Calculations on the reaction Mo(C6H6)2* → Mo(cyclo[CCHCHCHCHCH])(C6H6)* + H* on Mo(110) with rev-vdW-DF2 yield a C-H bond length in the transition state (breaking bond) of 1.67 Å, a rigid-slab imaginary frequency at the first-order saddle point, given as a positive number of 1028 cm^-1, a q_ads(TS), net Bader charge of -0.85 e and a zero-point vibrational energy correction to the forward reaction barrier of -0.17 eV.

With rev-vdW-DF2, we obtain for the loss of one hydrogen atom from CH3* to give CH2* + H* on Rh(111) precovered with CH3 at 6.0 per nm² (1.01 nm² cell) (remark: the search may have missed a lower arrangement of the layer) a C-H bond length in the transition state (breaking bond) of 1.67 Å, a rigid-slab imaginary frequency at the first-order saddle point, given as a positive number of 670 cm^-1, a q_ads(TS), net Bader charge of -0.19 e and a zero-point vibrational energy correction to the forward reaction barrier of -0.08 eV.

Calculations on *CHC → *C2 + *H on Ru(0001) predosed with nitrogen to 5.9 atoms nm⁻² (1.02 nm² cell) with rev-vdW-DF2 (remark: the layer rearranges into a higher form than its reference, and a lower one may exist) yield a C-H bond length in the transition state (breaking bond) of 1.45 Å, a rigid-slab imaginary frequency at the first-order saddle point, given as a positive number of 973 cm^-1, a q_ads(TS), net Bader charge of -0.75 e and a zero-point vibrational energy correction to the forward reaction barrier of -0.17 eV.

With rev-vdW-DF2, we obtain for the reaction CH3CH* → CH3C* + H* on Al-terminated θ-CuAl2(001) (remark: the surface itself rearranges) a C-H bond length in the transition state (breaking bond) of 1.60 Å, a rigid-slab imaginary frequency at the first-order saddle point, given as a positive number of 1186 cm^-1, a q_ads(TS), net Bader charge of -2.08 e and a zero-point vibrational energy correction to the forward reaction barrier of -0.19 eV.